First-principles data

B1 MgO with 2 substitutional Be on the Mg sublattice per 16-formula-unit supercell, one quasi-random cell, (111) film at 0% biaxial strain, space group Cm, pseudocubic axes a ≤ b ≤ c
functional: PBEsol on r2SCAN+rVV10 geometries
remark: not checked against measurements
mean Born dynamical charge of beryllium in the a direction: 1.93 e
mean Born charge of beryllium in the b direction: 1.93 e
average Born effective charge of Be along the c axis: 1.98 e
mean Born dynamical charge of magnesium in the a direction: 1.97 e
mean Born charge of magnesium in the b direction: 1.97 e
average Born effective charge of Mg along the c axis: 1.96 e

B1 MgO with 4 substitutional Be on the Mg sublattice per 16-formula-unit supercell, one quasi-random cell, (001) film clamped to the lattice of VN, space group P1, pseudocubic axes a ≤ b
functional: PBEsol on r2SCAN+rVV10 geometries
remark: not checked against measurements
mean Born dynamical charge of beryllium in the a direction: 1.89 e
mean Born charge of beryllium in the b direction: 1.90 e
average Born effective charge of Be along the c axis: 1.82 e
mean Born dynamical charge of magnesium in the a direction: 1.96 e
mean Born charge of magnesium in the b direction: 1.96 e
average Born effective charge of Mg along the c axis: 1.99 e

B1 MgO with 8 substitutional Be on the Mg sublattice per 16-formula-unit supercell, stress-free P1 structure, one SQS configuration, axes of the pseudocubic cell with a ≤ b ≤ c
functional: PBEsol on r2SCAN+rVV10 geometries
remark: not checked against measurements; the rock-salt cell is probably only metastable
mean Born dynamical charge of beryllium in the a direction: 1.84 e
mean Born charge of beryllium in the b direction: 1.80 e
average Born effective charge of Be along the c axis: 1.78 e
mean Born dynamical charge of magnesium in the a direction: 1.98 e
mean Born charge of magnesium in the b direction: 1.98 e
average Born effective charge of Mg along the c axis: 2.03 e

rock-salt MgO with 4 Be for Mg in 16 formula units, lowest arrangement found, stress-free, space group Pmn21, pseudocubic axes a ≤ b ≤ c
functional: PBEsol on r2SCAN+rVV10 geometries
remark: not checked against measurements
mean Born dynamical charge of beryllium in the a direction: 1.76 e
mean Born charge of beryllium in the b direction: 1.76 e
average Born effective charge of Be along the c axis: 1.77 e
mean Born dynamical charge of magnesium in the a direction: 1.97 e
mean Born charge of magnesium in the b direction: 1.97 e
average Born effective charge of Mg along the c axis: 1.97 e